Computed values

formula, symmetry, case, theory, remark, isotropic hyperfine coupling constant of ⁶⁷Zn [MHz], ⁶⁷Zn anisotropic hyperfine constant b (A∥ = a + 2b) [MHz]
c-Si, -, "Zn substitutional next to a S substitutional (ZnSi–SSi), charge +1, spin 1/2, about Cs symmetry, nucleus: Zn with 3 Si at 2.34 to 2.41 Å and 1 S at 2.59 Å, part of the defect, 2.41 Å from the atom with the most spin", r2SCAN on HSE06 geometries, probably depends on the cell's size; the isotropic part lacks core polarization, -13.1, 8.07
beta-Ga₂O₃, "C2/m, monoclinic", "Zr-for-Ga substitution next to a Zn-for-Ga substitution (ZrGa–ZnGa), charge +1, spin 1/2, on the Ga site with 4 O at a mean 1.84 Å and the Ga site with 6 O at a mean 2.00 Å, about C1 symmetry, nucleus: Zn with 4 O at 1.90 to 1.98 Å, part of the defect, 1.98 Å from the atom with the most spin", r2SCAN on HSE06 geometries, the isotropic part lacks core polarization, -11.5, -1.84
wurtzite ZnO, "P6₃mc, hexagonal", "N-for-O substitution next to an Ag-for-Zn substitution (NO–AgZn), charge +1, spin 1/2, about Cs symmetry, nucleus: Zn with 3 O at 1.94 to 1.96 Å, 3.09 Å from the atom with the most spin, mean of 2 alike", HSE, this charge is never the stable one; the ground state is unsure; the isotropic part lacks core polarization, -60.1, -4.05
bixbyite In2O3, Ia-3, "N on O's site next to Zn on In's site, charge -1, spin 1/2, on the In site with 6 O at a mean 2.19 Å, about C1 symmetry, nucleus: Zn with 5 O at 2.01 to 2.22 Å, part of the defect, 2.63 Å from the atom with the most spin", r2SCAN on HSE06 geometries, the isotropic part lacks core polarization, -17.0, 2.16